First-principles data

PBEsol gives Mg$_{4}$ZnCdO$_{6}$ (Cm) a ΔH$_{mix}$ relative to Mg$_{5}$ZnO$_{6}$ (P31m) and ZnCd$_{5}$O$_{6}$ (P31m) of 1.638 meV atom⁻¹.

WC predicts that Mg$_{2}$ZnCd$_{3}$O$_{6}$ (Cm) (remark: doubtful: it includes the strain energy of another functional's geometry) has a ΔH$_{mix}$ relative to Mg$_{5}$ZnO$_{6}$ (P31m) and ZnCd$_{5}$O$_{6}$ (P31m) of -3.109 meV atom⁻¹.